| Formula | Space group | Method | Result |
|---|---|---|---|
| Al5GaRu6 | Immm | DFT-r2SCAN | ⟨q_Bader⟩(Ru) -1.80 e; ⟨q_Bader⟩(Ga) 0.47 e; ⟨q_Bader⟩(Al) 2.07 e |
| PuMgI6 | P-31m | r²SCAN+rVV10 | ⟨q_Bader⟩(Mg) 1.67 e; ⟨q_Bader⟩(Pu) 1.82 e; ⟨q_Bader⟩(I) -0.58 e |
| GaRhSr6 | Amm2 | DFT-r2SCAN | ⟨q_Bader⟩(Sr) 0.50 e; ⟨q_Bader⟩(Rh) -1.92 e; ⟨q_Bader⟩(Ga) -1.07 e |
| C15H17F2NO | P-1 | r²SCAN+rVV10 | ⟨q_Bader⟩(C) 0.18 e; ⟨q_Bader⟩(H) 0.05 e; ⟨q_Bader⟩(O) -1.06 e; ⟨q_Bader⟩(N) -1.08 e; ⟨q_Bader⟩(F) -0.69 e |
| Sn2Ga2La5 | Cmce | DFT-r2SCAN | ⟨q_Bader⟩(La) 1.32 e; ⟨q_Bader⟩(Ga) -1.55 e; ⟨q_Bader⟩(Sn) -1.75 e |
| Al6Mn6Hf | Imm2 | DFT-r2SCAN | ⟨q_Bader⟩(Hf) 1.41 e; ⟨q_Bader⟩(Mn) -0.71 e; ⟨q_Bader⟩(Al) 0.47 e |
| Na2ZrSiO5 | P21/c | DFT-r2SCAN | ⟨q_Bader⟩(Na) 0.89 e; ⟨q_Bader⟩(Zr) 2.71 e; ⟨q_Bader⟩(Si) 3.31 e; ⟨q_Bader⟩(O) -1.56 e |
| NpTlBr5 | C2/c | r²SCAN+U | ⟨q_Bader⟩(Tl) 0.76 e; ⟨q_Bader⟩(Np) 2.17 e; ⟨q_Bader⟩(Br) -0.59 e |
| PtO2 | R-3m | r²SCAN+rVV10 | ⟨q_Bader⟩(Pt) 1.59 e; ⟨q_Bader⟩(O) -0.80 e |
| GaHf | Pbcm | DFT-r2SCAN | ⟨q_Bader⟩(Hf) 1.23 e; ⟨q_Bader⟩(Ga) -1.23 e |
| Zr2AlC MAX phase | P63/mmc | DFT-r2SCAN | ⟨q_Bader⟩(Zr) 1.58 e; ⟨q_Bader⟩(Al) -0.96 e; ⟨q_Bader⟩(C) -2.19 e |
| WFeMn2O6 | P1 | r²SCAN+U | ⟨q_Bader⟩(Mn) 1.55 e; ⟨q_Bader⟩(Fe) 1.51 e; ⟨q_Bader⟩(W) 3.17 e; ⟨q_Bader⟩(O) -1.30 e |
| ThCu2Na2Se4 | C2/m | DFT-r2SCAN | ⟨q_Bader⟩(Na) 0.87 e; ⟨q_Bader⟩(Cu) 0.32 e; ⟨q_Bader⟩(Th) 2.17 e; ⟨q_Bader⟩(Se) -1.14 e |
| LaIr2Ge2 | I4/mmm | DFT-r2SCAN | ⟨q_Bader⟩(La) 1.59 e; ⟨q_Bader⟩(Ir) -0.88 e; ⟨q_Bader⟩(Ge) 0.09 e |
| Zn2PdCaGe | Imm2 | DFT-r2SCAN | ⟨q_Bader⟩(Ca) 1.42 e; ⟨q_Bader⟩(Pd) -0.74 e; ⟨q_Bader⟩(Zn) -0.06 e; ⟨q_Bader⟩(Ge) -0.56 e |
| C5H13NO | P2_1/c | r²SCAN+rVV10 | ⟨q_Bader⟩(C) 0.08 e; ⟨q_Bader⟩(H) 0.16 e; ⟨q_Bader⟩(O) -1.29 e; ⟨q_Bader⟩(N) -1.16 e |